Q: What does SevenNet-0 (machine-learned potential) give for Ta2Ni2GeSi (Pmc21) (remark: without LO-TO splitting)?
A: The highest-frequency Γ mode without LO–TO splitting is 355 cm^-1.

Q: What does SevenNet-0 (machine-learned potential) give for Rh2Co3 (I4/mmm) (remark: without LO-TO splitting)?
A: The highest-frequency Γ mode without LO–TO splitting is 251 cm^-1.

Task: estimate the MEAM (force field) result for Ni3Cu4 (C2/m) (remark: without LO-TO splitting).
Answer: highest-frequency Γ mode without LO–TO splitting 280 cm^-1

Q: What does PET-MAD-S 1.6 (machine-learned potential) give for LaScAgGa (F-43m) (remark: without LO-TO splitting)?
A: The highest-frequency Γ mode without LO–TO splitting is 134 cm^-1.

Q: What does DFT-PBEsol give for Ag2B2SSe3 (C2) (remark: without LO-TO splitting)?
A: The highest-frequency Γ mode without LO–TO splitting is 638 cm^-1.

Task: estimate the PET-MAD-S 1.6 (machine-learned potential) result for TaMo10 (C2/m) (remark: without LO-TO splitting).
Answer: highest-frequency Γ mode without LO–TO splitting 219 cm^-1

Q: What does MACE-MPA-0 (machine-learned potential) give for Ta2Cr (I4/mmm) (remark: without LO-TO splitting)?
A: The highest-frequency Γ mode without LO–TO splitting is 232 cm^-1.

Q: What does DFT-PBEsol give for ScIn3GaN5 (Imm2) (remark: without LO-TO splitting)?
A: The highest-frequency Γ mode without LO–TO splitting is 635 cm^-1.

Q: What does DFT-PBEsol give for YGaGe (P3m1) (remark: without LO-TO splitting)?
A: The highest-frequency Γ mode without LO–TO splitting is 246 cm^-1.

Task: estimate the DFT-r2SCAN result for SrRuAlO6 (P312) (remark: without LO-TO splitting).
Answer: highest-frequency Γ mode without LO–TO splitting 746 cm^-1

Task: estimate the DFT (LDA) result for Ti2CrRh (P4/mmm) (remark: without LO-TO splitting).
Answer: highest-frequency Γ mode without LO–TO splitting 344 cm^-1

Q: What does MEAM (force field) give for Ag8Cu (R-3) (remark: without LO-TO splitting)?
A: The highest-frequency Γ mode without LO–TO splitting is 164 cm^-1.

Task: estimate the DFT-PBEsol result for SrCaInN (Cmcm) (remark: without LO-TO splitting).
Answer: highest-frequency Γ mode without LO–TO splitting 434 cm^-1

Q: What does PET-MAD-S 1.6 (machine-learned potential) give for ZrAg5 (P4/mmm) (remark: without LO-TO splitting)?
A: The highest-frequency Γ mode without LO–TO splitting is 176 cm^-1.

Task: estimate the PET-OMat-S (machine-learned potential) result for CaCu2Al (R-3m) (remark: without LO-TO splitting).
Answer: highest-frequency Γ mode without LO–TO splitting 329 cm^-1

Task: estimate the EAM (force field) result for Au5Ag4Al (P4/mmm) (remark: doubtful: it relaxed to a cell whose proportions differ from the given one's by over 8%; without LO-TO splitting).
Answer: highest-frequency Γ mode without LO–TO splitting 232 cm^-1